CsMg2Cd2As3 [Pmmm] was studied in SevenNet-l3i5 (machine-learned potential), where its ΔHf equals -0.45 eV atom⁻¹.

Within PBEsol, Cs2Rb2KCuSb2 [R-3m] is found to have a B0 of 15 GPa.

Within PBEsol, Sr4Sn3O10 [I4/mmm] is found to have a theoretical minimum direct band gap of 2.333 eV.

Within MACE-MPA-0 (machine-learned potential), RuW3Ni2Cu2Al8 [Fmmm] is found to have a ΔHf of -0.24 eV atom⁻¹.

Within SevenNet-0 (machine-learned potential), Pb2SnS3 [Immm] (relaxed from the Imm2 structure) (remark: doubtful: the cell's symmetry or starting geometry may have kept it from a lower structure) is found to have a total energy with respect to the Immm structure of 0.00 meV/atom.

ordered In0.4Ga0.6P [Imm2] (ε_biax = +1.6% in the (100) plane, all other strains zero) was studied in HSE06, where its average nearest-neighbour interatomic distance equals 2.427 Å, its shortest Ga–neighbor distance in the first coordination shell equals 2.393 Å and its longest Ga bond length in the first coordination shell equals 2.430 Å.

MgErNi4 [F-43m] was studied in PET-OMat-S (machine-learned potential) (remark: without LO-TO splitting), where its highest-frequency Γ mode without LO–TO splitting equals 310 cm⁻¹.

HfSeBr2 [R3m] was studied in PBEsol (remark: doubtful: it relaxed to a cell whose proportions differ from the given one's by over 8%), where its directionally averaged hole effective mass (harmonic mean) equals 1.475 m_0, its Hill shear modulus equals 8.60 GPa, its VRH-averaged elastic modulus E equals 22.49 GPa, its C11 equals 54.28 GPa and its C12 equals 39.00 GPa.

Pd2Cu13 [P-1] ((001)-plane biaxial strain: +1.5%) was studied in r2SCAN, where its DOS near EF (about ±0.4 eV) equals 0.306 states/eV per atom, its E_strained − E_unstrained equals 3.035 meV/atom and its mean biaxial stress (tension positive) equals 2.572 GPa.

Within PET-MAD-S 1.6 (machine-learned potential), Ag3Zn2F7 [I4/mmm] (remark: without LO-TO splitting) is found to have a highest-frequency Γ mode without LO–TO splitting of 479 cm⁻¹.

Within HSE06, Mg2SiTe4 [I-42m] is found to have a volume per atom of 34.6 Å^3/atom.

Within r2SCAN, ordered MgSn0.75Ge0.25As2 [P1] (ε = +2% along [001], all other strain components zero) is found to have an electron band mass of 0.10 m_0.